Calculated properties

We ran GW (G₀W₀@r2SCAN) on barium iridium fluoride (BaIrF6) [No. 148] and found that its calculated minimum direct energy gap is 3.18 eV, its spectral weight of the quasiparticle peak at the VBM is 0.70 and its CBM quasiparticle weight Z is 0.68.